Calculated properties

Compound, Space group, System, Method, Average nearest-neighbour interatomic distance [angstrom], Minimum atomic pair distance r_min [angstrom]
IrAu2Zn5, I4/mmm, "(100) surface, 4.0 Å film", DFT-r2SCAN, 2.572, 2.450